Simulation summary

formula; symmetry; case; method; remark; result
Mg2SiSe6S; -; sheet; PBE; -; ΔE_f -0.5 eV atom⁻¹
A15 Mo3Al; -; under biaxial strain of -2.4% in the (001) plane; PBEsol; -; "mean density of states in a window of roughly ±0.2 eV centred on E_F 0.387 states/eV per atom; total energy per atom referenced to zero strain 30.11 meV per atom; mean biaxial stress (tension positive) -13.91 GPa"
SnGe3O8; Immm; +2.4% uniaxial strain along [010]; PBE+D3; -; conduction-band effective mass 0.19 m_0
rhombohedral AlGa3P3N; R3m, No. 160; -; GFN1-xTB (tight binding); without LO-TO splitting; highest-frequency Γ mode without LO–TO splitting 384 1/cm
monoclinic NaZnO4; P2/m, No. 10; -; PBEsol; -; "density 3.942 g/cm^3; mean nearest-neighbor separation 1.668 Å; a 3.952 Å; lattice parameter b 3.167 Å; unit-cell edge length c 5.132 Å; angle β between the conventional lattice vectors a and c 92.16 deg"
tetragonal YSc2InN4; I4/mmm, No. 139; -1.6% strain applied along the [110] axis; PBE; -; volume per atom 13 A^3/atom
Ti2SiGe; P2/m; +1.5% biaxial strain in the (001) plane; PBEsol; -; volume per atom 15 A^3/atom
AlBN2; P-6m2; at 2 GPa; PBE+D3(BJ); -; volumetric change -6.249 %